LDA gives monoclinic Bi<sub>2</sub>La<sub>2</sub>O<sub>4</sub>SeS (Pm, monoclinic) a mixing energy relative to LaBiO<sub>2</sub>Se and LaBiO<sub>2</sub>S in the P21/m structure of 3.139 meV per atom.